Crystal, Symmetry, System, Theory, Result
WMoS2Te2, P-6m2, -, PET-OMat-S+D3(BJ) (machine-learned potential), ΔEf -0.48 eV/atom
TaMoSe4, -, "sheet, +2.4% biaxial strain in its plane", MS2, work function 5.63 eV
Si2CGe, R3m, +3% uniaxial strain along [0001], GFN1-xTB (tight binding), "DOS at the Fermi level 0.156 states/eV per atom; ⟨vF⟩ 4.142 10⁵ m/s; elastic strain energy 9.925 meV per atom; σ (uniaxial, tension positive) 6.289 GPa"
ordered W0.75Mo0.25Se2, Imm2, +0.5% biaxial strain in the (001) plane, PBE+D3(BJ), longest center-to-vertex distance in the Se coordination polyhedron 2.539 Å; out-of-plane strain ε⊥ for the (001) orientation -0.127 %